Mn substituting for Al at the Σ5 (310)[001] symmetric tilt grain boundary in θ-CuAl2 (2.2 solute atoms per nm²) was studied in r2SCAN meta-GGA (remark: may include another fault beside the boundary), where its shortest Mn-Al contact equals 2.68 Å, its shortest Mn-Cu contact equals 2.89 Å, its Bader charge of the Mn solute equals 0.25 e, its expansion normal to the boundary relative to the clean boundary equals -0.02 Å and its Mn impurity moment equals 3.83 μ_B.